Task: estimate the HSE06 on r2SCAN geometries result for a Zn atom (bonded to 5 O at 2.00 to 2.43 Å) in a-InGaZnO4 cooled at a rate of 270 × 10¹² K/s (quenched, defect-free, sample ID 6) (remark: such values missed their lab check; a learned potential made the glass).
Answer: ⁶⁷Zn NQCC (C_Q) 21.6 MHz